## cubic ZnSe (zinc selenide) (F-43m), glide on (001) with slip vector 1/2[110], interplanar spacing 1.42 Å at the slip plane
PBEsol on r2SCAN geometries results
remark: not checked against measurements
unstable stacking fault energy (relaxed only along the normal): 1610 mJ/m²

## hexagonal ZnO (zinc oxide) (P6_3mc), glide on (0001) with slip vector 1/3[1-100], glide set, biaxially compressed by 2% parallel to the slip plane
HSE06 on r2SCAN geometries results
remark: not checked against measurements
unstable stacking fault energy (relaxed only along the normal): 1092 mJ/m²
fault energy after the whole slip (relaxed only along the normal): 57.8 mJ/m²